| crystal | system | functional | remark | ¹¹⁵In NQCC (C_Q) [MHz] | η (EFG) |
|---|---|---|---|---|---|
| a-InGaZnO₄ (cooling rate 270 K/ps) | In atom (bonded to 5 O; 3.62 Å from the defect) at an O vacancy (charge +2; the missing O was bonded to 1 In, 1 Ga and 1 Zn; nearest metals Ga at 1.7 Å, Zn at 2.4 Å, In at 2.9 Å, Zn at 3.1 Å and In at 3.6 Å) | r²SCAN | such values missed their lab check, which had only other elements; a learned potential made the glass; the structure isn't a minimum in HSE06 | 345 | 0.41 |